Calculated properties

RPBE//rev-vdW-DF2 predicts that HN(CH3)2 on the mixed cobalt/silicon-terminated CoSi (100) surface (remark: the same calculation in rev-vdW-DF2 missed its lab check on binding energies) has an adsorption Gibbs free energy ΔG_ads(T, p) at T = 200 °C and p = 10 Pa, harmonic approximation of 0.67 eV, an adsorption Gibbs free energy ΔG_ads(T, p) at T = 300 °C and p = 10 Pa, harmonic approximation of 0.93 eV and an adsorption Gibbs free energy ΔG_ads(T, p) at T = 400 °C and p = 10 Pa, harmonic approximation of 1.18 eV. r²SCAN predicts that a free-standing 0.43 nm diameter [111] nanowire of RuSi (Pm-3m, #221) (6 atoms per unit cell, composition Ru3Si3) (remark: magnetic here, unlike the bulk, perhaps spuriously) has a mean bond-length relaxation (d_relaxed − d_ideal)/d_ideal from the ideal cut of -4.5 % and a maximum internuclear distance across the wire of 2.2 angstrom. scalar-relativistic PBE0 predicts that an isolated pair of neutral S and Xe atoms (lowest electronic state found, relative to the separate atoms) (remark: not checked against measurements) has an interatomic potential at 3.25 Å of 0.024 eV. HISS predicts that V_O defect in the interface region of a-Al2O3 on a-InGaZnO4 (z = 2.0 Å into a-Al2O3 (z = 0 at interface 2), bonding neighbors: 2 Al) (remark: one site in one model; not converged with the cell's size; a lower structure may be missing; the same calculation in HSE06 missed its lab check) has an effective U for charge state +1 of -1.92 eV. RPBE gives aluminum-vacancy-assisted migration of aluminum-site germanium in fcc Al (path: the lowest for long-range travel) an activation barrier for hopping of 0.64 eV. PBE0-D3(BJ)/SMD//B3LYP-D4 with no outer waters predicts that the aqueous conversion of [CoF5(H2O)]²⁻ (octahedral, singlet) to [CoF5(H2O)]²⁻ (octahedral, quintet) (remark: not checked against measurements; a species may have a lower form) has a standard Gibbs energy change at 25 °C of -54.1 kJ/mol. r²SCAN gives interstitial H in amorphous Ga-Zn oxide (Ga:Zn = 1:2) (charge +1, as a hydroxyl whose O is bonded to Zn at 2.06 Å, Zn at 2.21 Å, Zn at 2.30 Å, with the next O 2.34 Å from H) (remark: a learned potential made the glass; this method's wavenumbers just missed their lab check) a harmonic wavenumber of the O–H stretching mode of 3629 1/cm, a d_O-H of 0.973 angstrom and a Q_B(H) of 0.58 e. r2SCAN+rVV10 predicts that the reaction NH3(g) + H* → NH2* + H2(g) (exchange with a surface group; the molecule's H atom bonds to the surface group's H atom, and the rest of the molecule stays on the surface) at a surface Al atom on AlN (10-10) surface, otherwise clean (1.23 nm² supercell) (remark: the saddle covers only a later part of the step; the saddle may be that of another motion) has a transition-state interatomic distance of the H–H bond made in the reaction of 0.76 angstrom, a transition-state interatomic distance of the N–H bond broken in the reaction of 2.74 angstrom, a transition-state interatomic distance of the Al–H bond broken in the reaction of 3.78 angstrom and a lower limit of the transition-state imaginary frequency of 297 1/cm. HSE06 ΔSCF on r2SCAN+rVV10 geometries predicts that an Al atom (bonded to O and 2 C, and to O of the surface) of intact adsorbed AlMe2(OiPr) on clean amorphous InGaZnO4 surface (surface coverage 0.86 nm⁻²) (remark: not checked against measurements; one small patch, and a learned potential made the glass) has an Al 2p3/2 core-level shift relative to Al bonded to O and 2 C in gas-phase AlMe2(OiPr) of -0.89 eV. r²SCAN gives the Nb vacancy on Al-terminated D022 Al3Nb(110) (non-reconstructed surface, lowest-γ termination) (remark: not checked against measurements; a lower path may exist; may include the magnetism of the slab's underside; uses lower magnetic states in which it wasn't relaxed; an unusually large prefactor, for which the harmonic approximation is untested) a harmonic TST attempt frequency for the [-110] hop of 2300 THz. transition-state theory on r2SCAN+rVV10 predicts that bis(ethylcyclopentadienyl)ruthenium adsorbed on a full inhibitor layer of ethanol (bound by EtOH → C2H5O* + ½ H2; 4.7 per nm²) on Cu (111), bare (surface cell area 1.48 nm²) (remark: not checked against measurements; with estimated vibrations) has a common logarithm of k_des in s⁻¹ for the molecularly adsorbed species leaving intact at 150 °C of 12.7. r2SCAN on r2SCAN+rVV10 geometries gives a C atom (in C2F3O2; bonded to 2 O and C) of reacted CF3COOH (split into C2F3O2 (on Al) and H (on O)) on amorphous Al2O3 with 7.2 OH per nm² (coverage 0.90 per nm²) (remark: one small patch, and a learned potential made the glass; the surface is metastable, as it has a lower form; other products may be lower) a ground-state partial charge on C from Bader analysis of 1.80 e. HSE gives a Si dangling bond back-bonded to two Si atoms and one O atom near the interface of a Si(001)/SiO2/La-doped HfO2 stack (0.4 Å into the Si from interface 4, the lower (001) face of Si against SiO2, total charge 0, reaction: Si• + H2 → Si-H + H) (remark: one path at one site in one model; the released atom ends up bonded, not free; this method missed its lab check) a forward activation energy of 1.05 eV, a reverse energy barrier of 1.57 eV and an E_FS − E_IS of -0.53 eV. RPBE//r2SCAN+rVV10 gives the reaction Ni(OCH3)2* → Ni vacancy + Ni(OCH3)2(g) at a top Ni atom (originally bonded to 5 Cl) on NiCl2(10-14) (1.44 nm² cell) (remark: not checked against measurements) an E_des(etch product) of 1.29 eV. PBE0-D3(BJ)//ωB97X-D3(BJ) predicts that the gas-phase dissociative electron attachment e⁻ + MgH(NEtMe) → Mg(NEtMe) + H⁻ (remark: not checked against measurements) has a thermochemical threshold at 0 K of 2.22 eV. r²SCAN gives an O atom (bonded to 2 Ga and 1 Zn; to 2 Ga and 2 Zn without the defect; 2.81 Å from the defect) at an O vacancy holding two H (charge +2; as one H on metal and a hydroxyl; the missing O was bonded to 1 In, 1 Ga and 1 Zn; nearest metals Ga at 2.1 Å, Zn at 2.5 Å, In at 2.7 Å, Zn at 3.3 Å and Ga at 3.5 Å) in a-InGaZnO (In:Ga:Zn = 1:3:6) (remark: such values missed their lab check; a learned potential made the glass) a NQCC C_Q for ¹⁷O of 3.60 MHz and a η_Q of 0.63. PBEsol + a Boltzmann size-effect model gives B19 MoRh (Pmma) ((001) top surface, current along [010], single crystal with fully diffuse surfaces) (remark: not checked against measurements; its bulk resistivity comes from a calculation that missed its lab check; the lattice has imaginary phonons at 295 K in one or more functionals) a square-wire resistivity at 295 K and 5 nm linewidth of 16.4 micro-ohm cm, a square-wire resistivity at 295 K and 10 nm linewidth of 13.3 micro-ohm cm and a square-wire resistivity at 295 K and 20 nm linewidth of 11.4 micro-ohm cm. HSE06 (partly with r2SCAN force constants) + T-matrix and Boltzmann transport predicts that a Fe_Si center in Si-I (net charge -1, 1 unpaired e⁻, 1E20 defects/cc, free-carrier scattering omitted) (remark: the same calculation in r2SCAN missed its lab check on dopants that give free carriers; leaves out scattering by the defect's spin or reorientation; rough, as its electronic state depends on the k-points) has a lattice thermal conductivity reduction at 300 K of 74 % and an excess thermal resistivity at 300 K of 16 m K/kW. a collision-limit estimate on r2SCAN-D4//PBE0-D3(BJ) predicts that the gas-phase reaction LaCp2(iPr) → LaCp2 + iPr (remark: not checked against measurements) has a log10(k∞,max/s⁻¹) at 200 °C of -3.8, a log10(k∞,max/s⁻¹) at 300 °C of 0.3 and a log10(k∞,max/s⁻¹) at 400 °C of 3.2. harmonic transition-state theory on rev-vdW-DF2 gives the reaction CH3CH* → CH3* + CH* on Ni(111) (remark: this method missed its lab check on barriers) a log10 of the forward rate constant in s⁻¹ at 200 °C of 3.0, a log10 of the forward rate constant in s⁻¹ at 300 °C of 4.8, a log10 of the forward rate constant in s⁻¹ at 400 °C of 6.0 and a log10 of the reverse reaction rate per site in s⁻¹ at unit coverages and 300 °C of 3.8. ωB97M-V/SMD//B3LYP-D4 gives Si-Si bond cleavage in Si(OH)3-SiH3 (a cluster model of silicon) by F⁻ in aqueous solution (explicit solvation by 2 further H2O, 1 mol dm⁻³ etchant, by an associative mechanism) (remark: this method missed its lab check; B3LYP-D4 and ωB97M-V disagree, so the saddle may be misplaced) a ΔG‡ at 25 °C (maximum rise in G from the reactants or any prior minimum) of 35.0 kJ/mol, a common logarithm of the transition-state theory (TST) rate per bond per second in 1 molar etchant at 25 °C of 6.7 and a common logarithm of the per-bond second-order rate constant k_2 in L mol⁻¹ s⁻¹ (Eyring theory, 25 °C, infinite dilution) of 6.7. transition-state theory on r2SCAN+rVV10 (no better than guessing on published processes) gives the initial uptake of Ge2H6 with no inhibitor on chlorine-terminated silicon (100) (2×1, one chlorine per dimer atom) compared to amorphous SiO2 with 4.1 OH groups per square nanometer (at 10 Pa precursor) (remark: this method missed its lab check on sticking probabilities; first steps on ideal surfaces, not a film's selectivity; one patch of a glass that a learned potential made; the limits are for a further step that takes 1 s or no time; the slab has a lower form; this approach missed its lab check on selectivity; uptake on Cl-terminated Si may be too low) a lower bound for the base-10 logarithm of the ratio of uptake rates on Cl-passivated Si versus SiO2 at 400 °C of -8.0, a lower bound for the base-10 logarithm of the ratio of uptake rates on Cl-passivated Si versus SiO2 at 500 °C of -8.7, a lower bound for the base-10 logarithm of the ratio of uptake rates on Cl-passivated Si versus SiO2 at 600 °C of -9.3, an upper limit at 400 °C of log10(uptake rate on Cl-terminated Si / uptake rate on SiO2) of -1.0, an upper limit at 500 °C of log10(uptake rate on Cl-terminated Si / uptake rate on SiO2) of -0.9 and an upper limit at 600 °C of log10(uptake rate on Cl-terminated Si / uptake rate on SiO2) of -0.8. RPBE on r2SCAN geometries predicts that the antiphase boundary on (110) in RuAl (Pm-3m) (with a shift of 1/2[1-11], after sliding sideways from the ideal structure, under 2% tensile biaxial strain in the plane) (remark: the same calculation in r2SCAN missed its lab check) has a fault energy per unit area of 589 mJ/m². BEEF-vdW on rev-vdW-DF2 geometries predicts that an ordered monolayer of the carboxylic acid C12H24O3 (R-COOH → RCOO* + ½ H2, R = 11-hydroxyundecyl) on bare (110)-oriented tungsten surface (remark: this kind of calculation missed its lab check; at one density or more, a carboxylate has bent over, and binds through its carbon too) has a grafting density σ with minimum energy per molecule (σ = 3.54, 4.04 or 4.72) of 4.72 molecules/nm². CCSD(T)//ωB97X-D3(BJ) predicts that the gas-phase dissociation GaMe2(vinyl) → GaMe2 + C2H3 (remark: not checked against measurements) has a ΔE_diss(0 K) of 3.68 eV. CCSD(T)//PBE0-D3(BJ) gives the gas-phase reaction HfCl3(OMe) → HfCl2(OMe) + Cl (remark: not checked against measurements) a bond dissociation enthalpy at 298 K of 508.0 kJ/mol. optB88-vdW//rev-vdW-DF2 gives the surface reaction CH3CO_ads → CH3_ads + CO_ads over Pt(111) (remark: the same calculation in rev-vdW-DF2 missed its lab check) a forward barrier E_a,fwd, referenced to the adsorbed reactant of 1.38 eV. r2SCAN+rVV10 gives one H2O molecule in FSG dielectric (SiOF) with [F] = 7 at.% (Si36F8O68) (remark: not checked against measurements; the glass is a bond-switching model) an E(host + gas) − E(host) − E(free gas) at the most stable site (median of 5 cells) of -0.56 eV and an incorporation energy with zero-point correction at the most stable site (from the free gas, negative if exothermic, median over 5 cells) of -0.47 eV. ωB97M-V//ωB97X-D3(BJ) gives the gas-phase dissociative electron attachment e⁻ + Ti(OMe)3(SMe) → Ti(OMe)2(SMe)⁻ + OCH3 (remark: not checked against measurements) a thermochemical threshold at 0 K of 3.35 eV. B2GP-PLYP-D3(BJ)//ωB97X-D3(BJ) gives the dissociation of an isolated CF3SO3H molecule into CF2SO2OH and F⁻ upon capture of a free electron (parent molecule: trifluoromethanesulfonic acid) (remark: not checked against measurements) a thermochemical threshold at 0 K of 1.77 eV. rev-vdW-DF2//r2SCAN+rVV10 gives NH2 adsorbed on hydroxylated bixbyite In2O3(111), with 3.4 bridging OH per nm² (coverage 0.56 per nm², intact) (remark: not checked against measurements; a self-trapped state could be lower; the gap nearly closes, so it's sensitive to the cell and method; a bond of the surface opens) an adsorption energy, defined as E(adsorbate/surface) − E(surface) − E(free adsorbate) of -1.36 eV. B2GP-PLYP-D3(BJ)//ωB97X-D3(BJ) gives the gas-phase ion-pair dissociation e⁻ + SiI3 → SiI2⁺ + I⁻ + e⁻ (remark: not checked against measurements) a thermochemical threshold at 0 K of 7.30 eV.